Calculated properties

| Crystal | Space group | Case | Method | Result |
|---|---|---|---|---|
| tetragonal Sc2Ge | P4/nmm, #129 | lattice parameters set to Ti2Ge values | r2SCAN | nearest-neighbor distance averaged over all atoms 2.611 Å; average distance from the Sc site to its first coordination shell 2.663 Å |
| TiMnTe4 | P-3m1 | +1.5% shear strain between [11-20] and [0001] | r²SCAN+rVV10 | nearest-neighbor distance averaged over all atoms 2.730 Å; shortest Ti–neighbor distance in the first coordination shell 2.772 Å; d_max from Ti to its first coordination shell 2.776 Å |